r2SCAN shifted to the HSE06 gap gives thallium copper scandium fluoride (TlCuScF$_{6}$) [C2, No. 5] a principal refractive index at 589 nm (42° from a) of 1.50, an index of refraction for b-polarized light (589 nm) of 1.54 and a refractive index at 589 nm at 44° to the c axis of 1.55.
DFT (r2SCAN) gives the 119Sn Mössbauer spectrum of Li$_{2}$Pd$_{2}$Cd$_{2}$InSn [P$\bar{4}$m2, No. 115] an isomer shift (IS) at the Sn site relative to CaSnO$_{3}$ or SnO$_{2}$ of 1.80 mm/s and a Sn Mössbauer ΔE$_{Q}$ of -0.11 mm/s.
r2SCAN+rVV10 predicts that cesium plutonium telluride (CsPuTe$_{2}$) [R$\bar{3}$m, No. 166] has an occupied Te 5s band center relative to the valence band maximum of -10.82 eV, a Te 5p PDOS per atom integrated over occupied states of 4.6 and an occupied Te 5p band center relative to the valence band maximum of -2.30 eV.
DFT (r2SCAN) gives KCu2Mg2V3O12 [C2/c] a net spin moment of 0.00 μB/atom.
r2SCAN+rVV10 gives HgAsP [Cm, No. 8] a 44 component of the elastic stiffness tensor in Voigt notation of 21.7 GPa, a 55 component of the elastic stiffness tensor in Voigt notation of 28.7 GPa, a 66 component of the elastic stiffness tensor in Voigt notation of 12.6 GPa, a 15 component of the elastic stiffness tensor in Voigt notation of 19.3 GPa, a 25 component of the elastic stiffness tensor in Voigt notation of -4.3 GPa and a 35 component of the elastic stiffness tensor in Voigt notation of 33.8 GPa.
r2SCAN+U+rVV10 gives Cs$_{2}$CrI$_{2}$Cl$_{2}$ [Cmce, No. 64] a cell volume per atom of 36.9 Å³/atom.
DFT (r2SCAN) gives TiSb(PO$_{4}$)$_{3}$ [R3c, No. 161] a d$_{NN}$(P–O) of 1.51 Å, a d$_{NN}$(Ti–O) of 1.91 Å and a d$_{NN}$(Sb–O) of 1.94 Å.
r2SCAN+rVV10 predicts that ordered Ba$_{0.25}$Sr$_{0.75}$S [Cmmm, No. 65] has a computed minimum direct band gap of 2.69 eV.
DFT (r2SCAN) gives intermetallic Nb$_{3}$Ga$_{2}$ [P4/mbm, No. 127] a 11 component of the elastic stiffness tensor in Voigt notation of 308 GPa, a 12 component of the elastic stiffness tensor in Voigt notation of 121 GPa, a 13 component of the elastic stiffness tensor in Voigt notation of 120 GPa, a 33 component of the elastic stiffness tensor in Voigt notation of 276 GPa, a 44 component of the elastic stiffness tensor in Voigt notation of 131 GPa and a 66 component of the elastic stiffness tensor in Voigt notation of 103 GPa.
DFT (r2SCAN) gives intermetallic Sc$_{3}$Ni$_{2}$Ga [P4/mmm, No. 123] a Ga 4p PDOS per atom integrated over occupied states of 2.5 and a mean energy of the filled gallium 4p states measured from the Fermi level of -2.49 eV.
hybrid DFT (HSE06) predicts that barium yttrium molybdenum oxide (Ba$_{2}$YMoO$_{6}$) [I4/mmm, No. 139] has a maximum absolute local magnetic moment on Mo (atomic-sphere integration) of 0.50 μ_B.
DFT (r2SCAN) predicts that strontium cadmium bismuth hydride (SrCdBiH) [P4/nmm, No. 129] has a d$_{NN}$(Sr–H) of 2.57 Å and a d$_{NN}$(Cd–Bi) of 3.00 Å.
DFT (r2SCAN) predicts that intermetallic ZrRh$_{7}$ [Fm$\bar{3}$m, No. 225] has a bulk modulus B$_{0}$ of 252 GPa.
DFT (r2SCAN) predicts that scandium copper phosphide (ScCu$_{2}$P$_{2}$) [P$\bar{3}$m1, No. 164] has a G-modulus of 50.1 GPa, a tensile modulus of 132 GPa, a Poisson's ratio σ of 0.32, a density of 5.05 g/cm³, a hydrostatic bulk modulus of 119 GPa and a Ranganathan–Ostoja-Starzewski anisotropy index of 0.35.
DFT (r2SCAN) predicts that intermetallic NbPt$_{6}$Cu [P4/mmm, No. 123] has an average Bader volume per Nb atom of 11.3 Å3, an average Bader volume per Pt atom of 16.4 Å3 and an average Bader volume per Cu atom of 10.4 Å3.
DFT (r2SCAN) predicts that Sc$_{3}$BSb [Pm$\bar{3}$m, No. 221] has an average Bader volume per Sc atom of 12.2 Å3, an average Bader volume per B atom of 20.9 Å3 and an average Bader volume per Sb atom of 41.7 Å3.
DFT (r2SCAN) predicts that lanthanum platinum carbide (La$_{6}$Pt$_{3}$C) [P2$_{1}$/c, No. 14] has a C 2p PDOS per atom integrated over occupied states of 3.1 and a mean energy of the filled carbon 2p states measured from the Fermi level of -1.74 eV.
DFT (r2SCAN) predicts that face-centered cubic elemental tin has a wavelength at the reflectance minimum of 690 nm and a minimum reflectance of the dip of 74 %.
DFT (r2SCAN) predicts that rubidium sodium neptunium oxide (Rb$_{2}$NaNp$_{3}$O$_{12}$) [R$\bar{3}$m, No. 166] has a d$_{NN}$(Np–O) of 1.82 Å, a d$_{NN}$(Na–O) of 2.39 Å and a d$_{NN}$(Rb–O) of 3.17 Å.
DFT (r2SCAN) gives intermetallic MgPd$_{4}$Pt [Cmmm, No. 65] an ε′(633 nm) of -13 and an imaginary part of the dielectric constant at a wavelength of 633 nm of 20.
DFT (r2SCAN) predicts that CmNbO4 [P2/c] has a conduction-band effective mass of 2.50 m_e.
DFT (r2SCAN) predicts that intermetallic BaPt$_{6}$Ga$_{12}$ [R$\bar{3}$m, No. 166] has a reflectivity (450 nm) of 58 %, a reflectivity (550 nm) of 57 %, a reflectivity (633 nm) of 59 % and a reflectivity (650 nm) of 59 %.
DFT (r2SCAN) predicts that intermetallic Ta$_{3}$RhBe$_{8}$ [P3m1, No. 156] has an EFG V$_{zz}$ (Rh) of -2.26 ×10²¹ V/m² and a η of the EFG at Rh of 0.00.
DFT (r2SCAN) predicts that intermetallic Hf$_{3}$IrCu$_{2}$ [P$\bar{3}$m1, No. 164] has an average Bader volume per Hf atom of 14.1 Å3, an average Bader volume per Ir atom of 26.2 Å3 and an average Bader volume per Cu atom of 16.7 Å3.